hexagonal Ni2P (space group P-62m) was studied in LAK, where its mean density of states in a window of roughly ±0.4 eV centred on EF equals 0.473 states/eV per atom.